First-principles data

r²SCAN+SOC predicts that the (110) face of α-ZrSi (space group Pnma) (5.0-Å-thick slab) has a surface energy σ of 1.9 J/m^2. MACE-MPA-0 (machine-learned potential) predicts that the (110) face of galena (PbS) (space group Fm-3m) (8.3-Å-thick slab) has a surface energy σ of 0.2 J/m^2. HSE12s gives the (010) face of InGaTe3 (space group Cc) (6.4-Å-thick slab) (remark: doubtful: it includes the strain energy of another functional's geometry) a surface energy σ of 0.2 J/m^2. r²SCAN gives the (11-20) face of SrIrZn2 (space group R-3m) (4.3-Å-thick slab) a surface energy σ of 0.9 J/m^2. EAM (force field) predicts that the (10-10) face of ordered W0.625Mo0.375 (space group R32) (4.1-Å-thick slab) has a surface energy σ of 2.5 J/m^2. PET-OMat-S (machine-learned potential) gives the (101) face of Zr2Sn (space group I4/mcm) (8.7-Å-thick slab) a surface energy σ of 1.4 J/m^2. HSE06 gives the (110) surface of FeB-type TiSi (space group Pnma) (9.5 Å film) (remark: doubtful: it includes the strain energy of another functional's geometry) a surface energy σ of 2.0 J/m^2. WC gives the (110) face of YWC2 (space group Pnma) (4.3-Å-thick slab) (remark: doubtful: it includes the strain energy of another functional's geometry) a surface energy σ of 2.4 J/m^2. TM predicts that the (110) face of AgBSe2 (space group I-42d) (6.0-Å-thick slab) (remark: doubtful: it includes the strain energy of another functional's geometry) has a surface energy σ of 0.3 J/m^2. rMS-RPBEl gives the (110) surface of MgZr3Ti2 (space group P4/mmm) (8.5 Å film) (remark: doubtful: it includes the strain energy of another functional's geometry) a surface energy σ of 1.5 J/m^2. HSE06 predicts that the (110) surface of Ba4SbBr5 (space group C2/m) (14.2 Å film) has a surface energy σ of 0.3 J/m^2. HSE06 gives the (010) face of VMoAs4 (space group Cm) (6.5-Å-thick slab) (remark: doubtful: it includes the strain energy of another functional's geometry) a surface energy σ of 1.5 J/m^2.